Computed values

V_O in TiN(001)/a-Ta2O5/TiN(001) with 5.2×10¹⁴ cm⁻² extra O, amorphous Ta2O5 region, 4.2 Å away from the last atomic plane of the electrode at interface 2, bonded to 2×Ta, 8.6×10¹³ cm⁻² by r²SCAN (remark: one site in one model; only metastable here; not checked against measurements) => E_form (E_F = electrode Fermi level, μ referenced to molecular O2) 5.95 eV, energy change for transferring the O from this site into the electrode in place of an inner N, which shifts towards or into the interface (negative when favourable) 6.11 eV, O scavenging energy with this site's O substituting at an already empty N site in the electrode (negative = energy gain) 1.23 eV, ΔE(O: this site → nearer interface), negative if favorable 3.03 eV
F_O substitution in the TiN(001)/amorphous ZrO2/TiN(001) sandwich containing 5.2 extra O per nm², at interface 1, 1.9 Å away from the last atomic plane of the electrode, bonded to 1×Ti and 2×Zr, 8.6×10¹³ cm⁻² by HSE (remark: one site in one model; not checked against measurements) => E_form (E_F = electrode Fermi level, μ referenced to molecular F2 and O2) -0.32 eV
H interstitial in an Pt(111)/amorphous ZrO2/Pt(111) stack, d = 2.2 Å from the electrode's outermost plane, interface 1, 9.9×10¹³ cm^-2 by HSE (remark: one site in one model; includes a wider rearrangement of the stack; run without spin; not checked against measurements) => E_form (E_F = electrode Fermi level, μ referenced to molecular H2) -0.64 eV
N on O's site in a stack of monoclinic HfO2(001) between TiN(111) electrodes, at interface 1, 1.1 Å away from the last atomic plane of the electrode, bonded to 2×Hf and 1×Ti, 6.3×10¹³ cm⁻² by LAK (remark: one site in one model; the defect moves or rebonds away from this site; not checked against measurements) => E_form (E_F = electrode Fermi level, μ referenced to molecular N2 and O2) 2.93 eV
N_O substitution in the Mo(110)/amorphous Al2O3/Mo(110) sandwich containing 6.2 extra O per nm², at interface 1, 1.0 Å away from the last atomic plane of the electrode, bonded to 1×Al and 3×Mo, 8.9×10¹³ cm⁻² by LAK (remark: one site in one model; the defect moves or rebonds away from this site; includes a wider rearrangement of the stack; not checked against measurements) => E_form (E_F = electrode Fermi level, μ referenced to molecular N2 and O2) 2.38 eV
O vacancy in a stack of orthorhombic Hf0.5Zr0.5O2 between W(001) electrodes with 6.0 more O per nm², at interface 2, 1.4 Å away from the last atomic plane of the electrode, bonded to 1×Hf and 2×W, 7.5×10¹³ cm⁻² by HSE (remark: one site in one model; the defect moves or rebonds away from this site; includes another atom's leaving its site; not checked against measurements) => E_form (E_F = electrode Fermi level, μ referenced to molecular O2) 3.64 eV, oxygen scavenging energy of this site, with the O ending as an interstitial in the electrode interior (negative = favorable) 3.93 eV, ΔE(O: this site → nearer interface), negative if favorable 0.59 eV
Si_Hf in the Ru(0001)/a-HfO2/Ru(0001) stack, at interface 1, 3.0 Å away from the last atomic plane of the electrode, bonded to 5×O and 3×Ru, 10.5×10¹³ cm⁻² by GGA-PBEsol (remark: one site in one model; includes another atom's leaving its site; includes a wider rearrangement of the stack; not checked against measurements) => defect formation energy at the electrode's Fermi energy, with chemical potentials taken from Si and hcp Hf 2.09 eV
oxygen vacancy in a Ti3AlC(001)/a-HfO2/Ti3AlC(001) electrode stack, at interface 2, 2.1 Å away from the last atomic plane of the electrode, bonded to 2×Hf and 1×Ti, 7.2×10¹³ cm⁻² by LAK (remark: one site in one model; not checked against measurements) => E_form (E_F = electrode Fermi level, μ referenced to molecular O2) 5.77 eV, oxygen scavenging energy of this site, with the O ending as an interstitial in the electrode interior (negative = favorable) 1.71 eV, O scavenging energy with this site's O substituting at an already empty C site in the electrode (negative = energy gain) 0.32 eV, ΔE(O: this site → nearer interface), negative if favorable 0.32 eV
Al on Zr's site in a stack of orthorhombic Hf0.5Zr0.5O2 between TiN(111) electrodes, 2.8 Å from the electrode's outer plane at interface 1, at a site bonded to 6 O, 6.3×10¹³ per cm² by GGA-PBEsol (remark: one site in one model; not checked against measurements) => E^f with the electron chemical potential at the electrode Fermi level, referred to elemental fcc Al and hcp Zr 0.99 eV
substitutional C on the O site in a W(110)/monoclinic HfO2(010)/W(110) stack with 5.6 excess O atoms per nm², at interface 1, 1.5 Å away from the last atomic plane of the electrode, bonded to 2×Hf and 2×W, 9.4×10¹³ cm⁻² by LAK (remark: one site in one model; not checked against measurements) => defect formation energy at the Fermi energy of the electrode relative to graphite and O2 molecules 4.59 eV
an O vacancy in a stack of amorphous Al2O3 between TaN(001) electrodes with 4.8 more O per nm², 2.0 Å from the electrode's outer plane at interface 2, at a site bonded to 1 Al + 1 Ta, 8.0×10¹³ per cm² by r²SCAN (remark: one site in one model; only metastable here; includes a wider rearrangement of the stack; not checked against measurements) => E_form (E_F = electrode Fermi level, μ referenced to molecular O2) 6.07 eV, oxygen scavenging energy of this site, with the O ending as an interstitial in the electrode interior (negative = favorable) 5.08 eV, ΔE(O: this site → nearer interface), negative if favorable 2.84 eV
interstitial N in the stack Mo(110)/amorphous SiO2/Mo(110), with 1.8 additional O/nm², 8.9×10¹³ defects/cm² in the electrode's outermost atomic layer at interface 1 by LAK (remark: one site in one model; includes a wider rearrangement of the stack; not checked against measurements) => E_form (E_F = electrode Fermi level, μ referenced to molecular N2) -1.47 eV